hydroxylated monoclinic HfO2(-111), with 2.3 terminal OH and 2.3 bridging OH per nm², surface Hf atom (bonded to 6 O, and to O of the adsorbate; 1.6 Å below the adsorbate-free surface's top heavy atom; one of 2 alike) beside the adsorbed product of the step O-H* + Hf(OMe)4 → O-Hf(OMe)3* + MeOH, coverage 0.76 per nm² / r²SCAN on r²SCAN+rVV10 geometries (remark: the product may have lower forms) / Bader charge of Hf (ground state): 2.67 e / Bader charge of Hf (with the core hole, counting its charge): 2.83 e
α-cristobalite SiO2(101) with 4.9 single silanols per nm², Hf atom (in C10H25HfN2O; bonded to O and 2 N, and to 2 O of the surface) of the adsorbed product of the step O-Hf(NEtMe)3* + tBuOH → O-Hf(NEtMe)2(OtBu)* + HNEtMe (earlier: Hf(NEtMe)4 binds at O-H and loses NEtMe as HNEtMe), coverage 0.61 per nm² / r²SCAN on r²SCAN+rVV10 geometries (remark: the product may have lower forms) / Bader charge of Hf (ground state): 2.48 e / Bader charge of Hf (with the core hole, counting its charge): 2.54 e / adsorbate's gain of Bader electrons with the core hole (which overstates the charge transfer): 0.21
hydroxylated α-Al2O3(0001), with 15.3 bridging OH per nm², Hf atom (bonded to 4 O, and to 3 O of the surface) of intact adsorbed Hf(OMe)4, coverage 0.73 per nm² / r²SCAN on r²SCAN+rVV10 geometries / Bader charge of Hf (ground state): 2.63 e / Bader charge of Hf (with the core hole, counting its charge): 2.75 e / adsorbate's gain of Bader electrons with the core hole (which overstates the charge transfer): 0.23
NH$_2$/NH-terminated β-Si$_3$N$_4$(0001) with 6.0 NH$_2$ nm⁻² and 6.0 NH nm⁻², Hf atom (bonded to 4 Cl, and to N of the surface) of intact adsorbed HfCl4, θ = 0.67 nm⁻² / r²SCAN on r²SCAN+rVV10 geometries / Bader charge of Hf (ground state): 2.39 e
TiN(111), with a full layer of O in the places of the next N, and H on one O in three, Hf atom (in C6H18HfN3; bonded to 3 N, and to O of the surface) of the adsorbed product of the step O-H* + Hf(NMe2)4 → O-Hf(NMe2)3* + HNMe2, coverage 1.08 per nm² / r²SCAN on r²SCAN+rVV10 geometries (remark: an idealized termination; the product may have lower forms) / Bader charge of Hf (ground state): 2.36 e
GaN(10$\bar{1}$0) (clean surface), Hf atom (in Cl3Hf; bonded to 3 Cl, and to 2 N and Ga of the surface) of the adsorbed product of the step HfCl4 → HfCl3* + Cl*, θ = 1.01 nm⁻² / r²SCAN on r²SCAN+rVV10 geometries (remark: the product may have lower forms; less sure, as electrons probably drifted into a level that the hole pulls down) / Bader charge of Hf (with the core hole, counting its charge): 2.33 e / adsorbate's gain of Bader electrons with the core hole (which overstates the charge transfer): 0.58
one hafnium atom on an unsupported, defect-free monolayer of InSe, relaxed adsorption geometry / r²SCAN+rVV10 (remark: the atom pulls one of the sheet's from its place) / Bader charge of Hf: 1.60 e / Hirshfeld moment of Hf: 0.00 μB / net spin moment: 0 μB / shortest Hf-Se distance: 2.41 Å / shortest Hf-In distance: 2.85 Å
bare Si(100), with buckled dimers (p(2×2)), Hf atom (bonded to 4 I, and to 2 Si of the surface) of intact adsorbed HfI4, coverage 0.85 per nm² / r²SCAN on r²SCAN+rVV10 geometries / Bader charge of Hf (ground state): 1.78 e
monoclinic HfZrO$_4$ (space group No. 7), substitutional carbon impurity at the oxygen site next to a substitutional carbon impurity at the oxygen site, polar orthorhombic structure, (001) planes alternately occupied by hafnium and zirconium, 0 charge state, first oxygen site having 2 Hf neighbors at 2.12–2.24 Å and 2 Zr at 2.15–2.26 Å, the second having 2 Hf at 2.13–2.25 Å and 2 Zr at 2.13–2.26 Å / DFT (r2SCAN) / Bader charge of Hf (one atom 3.1 Å from the defect's centre): 2.61 e / Bader charge of O (mean over 3 atoms 3.1 Å from the defect's centre): -1.33 e / Bader charge of Hf (one atom 3.2 Å from the defect's centre): 2.62 e / Bader charge of O (one atom 3.7 Å from the defect's centre): -1.36 e / Bader charge of O (one atom 4.6 Å from the defect's centre): -1.35 e / Bader charge of O (one atom 5.1 Å from the defect's centre): -1.31 e